According to scalar-relativistic r2SCAN, a free pair of neutral zinc and iridium atoms (head-on impact, CM-frame energies, lowest electronic state obtained) (remark: not checked against measurements; lacks spin-orbit coupling, which matters here) has a classical turning point at 1 eV of 1.894 angstrom, a classical turning point at 3 eV of 1.782 angstrom, a classical turning point at 10 eV of 1.595 angstrom, a classical turning point at 30 eV of 1.369 angstrom and a classical turning point at 100 eV of 1.109 angstrom.

According to PBE0-D3(BJ)//ωB97X-D3(BJ), gaseous GeH2(PMe3) (name: dihydrido(trimethylphosphine)germanium) (remark: not checked against measurements; the ion is at best metastable; a dipole-bound anion wouldn't show in this basis) has an adiabatic electron affinity (AEA) with the anion as a loose complex of fragments of -0.21 eV.

At the ωB97M-V//ωB97X-D3(BJ) level, AlH(CH3)2 + CH3 → AlH(CH2)(CH3) + CH4 (abstraction, gas phase) (remark: this method missed its lab check on activation energies) shows a H(TS) − H(separated reactants) at 298 K on the doublet (S = 1/2) surface of 46.1 kJ mol⁻¹.

According to scalar-relativistic PBE0, a free pair of neutral silicon and cadmium atoms (state: lowest found, energy reference: free atoms) (remark: not checked against measurements) has a pair potential V(r) at r = 0.2 Å of 11869.3 eV, a pair potential V(r) at r = 0.25 Å of 7298.0 eV, a pair potential V(r) at r = 0.3 Å of 4840.7 eV, a pair potential V(r) at r = 0.35 Å of 3371.7 eV, a pair potential V(r) at r = 0.4 Å of 2376.1 eV and a pair potential V(r) at r = 0.45 Å of 1703.6 eV.

At the rev-vdW-DF2 level, the C6H6* → c-[CCHCHCHCHCH]* + H* step on the Cu(111) slab shows a transition-state C–H bond length for the bond being broken of 1.78 angstrom, a TS imaginary mode frequency with a frozen slab (absolute value) of 747 cm⁻¹, a q_ads(TS), net Bader charge of -0.28 e and a ΔZPE‡ (forward) of -0.20 eV.

According to PBEsol ΔSCF on r2SCAN geometries, the Si-H pair (Si_Hf–H_i) in ordered Hf0.5Zr0.5O2 in Pc (polar orthorhombic phase, Hf and Zr in alternate (001) planes, charge +1, atom: O with 1 Hf at 2.01 Å and 2 Zr at 2.03 to 2.13 Å, 1.9 Å from the defect) (remark: such values missed their lab check) has an O 1s BE shift referenced to the same crystallographic site in the pristine host of -0.33 eV and an O 1s binding energy minus its site-averaged value in the defect-free lattice of -0.10 eV.

According to HSE06 on r2SCAN geometries, an O atom (neighbours In at 2.14 Å (which has 4 O), In at 2.16 Å (5 O), In at 2.24 Å (5 O), In at 2.43 Å (6 O); 3.0 Å from the defect) at an O vacancy (charge +1; the missing O was bonded to 3 In; nearest metals In at 1.8 Å, In at 2.3 Å, In at 3.4 Å, In at 3.6 Å and In at 3.7 Å) in amorphous In-Zn-O with In:Zn = 2:1 (remark: not checked against measurements; a learned potential made the glass; it may ionize in a larger cell; this form is never the stable one in HSE06) has a ¹⁷O isotropic hyperfine coupling constant of -65.1 MHz, a smallest-magnitude principal value of the ¹⁷O hyperfine tensor of -52.6 MHz, a ¹⁷O hyperfine coupling A_yy (intermediate-magnitude principal value) of -53.0 MHz and a ¹⁷O hyperfine tensor eigenvalue of greatest magnitude of -89.5 MHz.

At the ωB97M(2)//PBE0-D3(BJ) level, the gas-phase reaction Ti(OiPr)4 + H2 → TiH(OiPr)3 + iPrOH (remark: not checked against measurements; the saddle lies below the separated products) shows an enthalpy of activation, ΔH‡, at T = 298 K for a single step, with separated reactants as the zero of enthalpy of 143.9 kJ mol⁻¹.